Computed values

## K3PO3S in R3c
r2SCAN meta-GGA results
distance to the next valence band: 0.00 eV

## monoclinic C9H17NO3 in P21, No. 4
r2SCAN+rVV10 results
distance to the next valence band: 0.00 eV

## triclinic TiNb3(PO4)6 in P1, No. 1
r2SCAN+U results
mean Bader charge (Ti): 2.24 e
mean Bader charge (Nb): 3.03 e
mean Bader charge (P): 3.92 e
mean Bader charge (O): -1.45 e

## orthorhombic Y2RhPtIn4 in Amm2, No. 38
r2SCAN meta-GGA results
permittivity at 633 nm (ε1): -0.69
permittivity at 633 nm (ε2): 18

## rhombohedral LaPt4ZnAl2 in R-3m, No. 166
r2SCAN meta-GGA results
reflectance (450 nm): 51 %
reflectance (550 nm): 67 %
reflectance (633 nm): 69 %
reflectance (650 nm): 69 %

## orthorhombic Y3Pt2Ga9 in Immm, No. 71
r2SCAN meta-GGA results
electrons per atom (filled shells, Ga 4p): 2.2
band centre from the Fermi level (filled shells, Ga 4p): -3.70 eV

## cubic BaAgGa in P213, No. 198
r2SCAN meta-GGA results
colour CIELAB (L*): 81
colour CIELAB (a*): -4
colour CIELAB (b*): 5
colour CIELAB (C*): 6

## cubic LiGd2Ru in Fm-3m, No. 225, Mössbauer hyperfine parameters of 155Gd
r2SCAN meta-GGA results
isomer shift against a source in SmPd3 (Gd): -0.02 mm/s
quadrupole coupling (Gd): 0.00 mm/s

## Li3MnSb4O12 in P1
r2SCAN+U results
mean Bader basin volume (Li): 3.1 Å³
mean Bader basin volume (Mn): 10.0 Å³
mean Bader basin volume (Sb): 9.6 Å³
mean Bader basin volume (O): 13.5 Å³

## cubic Nd3Se4 in I-43d, No. 220
r2SCAN+rVV10 results
unscreened plasma energy of free electrons: 2.47 eV
lowest plasmon: 16.15 eV
sunlight absorbed by an opaque piece: 70 %
daylight through a 10 nm film: 75 %
mean interband ε2 from 800 to 2500 nm: 5.7

## monoclinic Sr3MgCoO6 in C2/c, No. 15
r2SCAN+U results
quadrupole coupling size (Co): 132 MHz
highest NQR line (Co): 25.4 MHz

## tetragonal SrCaCu2F8 in I-4, No. 82
r2SCAN+U results
mean Bader charge (Sr): 1.73 e
mean Bader charge (Ca): 1.71 e
mean Bader charge (Cu): 1.41 e
mean Bader charge (F): -0.78 e

## rhombohedral NiRuF6 in R-3, No. 148
r2SCAN+U results
largest spin moment within a sphere: 1.73 μB

## Zr6IrN4 in Cmcm
r2SCAN meta-GGA results
absorption of a small sphere in water (400 to 700 nm): 25 μm²/μm³
absorption of a small sphere in water (700 to 1350 nm): 4.5 μm²/μm³

## NiTeS in P3m1
r2SCAN+rVV10 results
resistivity times mean free path along worst axis: 16.7 ×10⁻¹⁶ Ω m²

## Cu3AmS3 in P-31m
r2SCAN meta-GGA results
states at Fermi level with spin-orbit coupling: 0.56 per eV per atom